First-principles data

fluorinated m-HfO2(-111) slab with 18.3 F atoms per nm² of surface, surface Hf atom (bonded to 3 O and 4 F, and to N of the adsorbate; 2.2 Å below the adsorbate-free surface's top heavy atom) beside intact adsorbed N2H4, adsorbate coverage of 0.76 per nm² / r²SCAN on r²SCAN+rVV10 geometries (remark: the surface is metastable, as it has a lower form; a bond of the surface opens) / Bader charge of Hf (ground state): 2.70 e / Bader charge of Hf (with the core hole, counting its charge): 2.86 e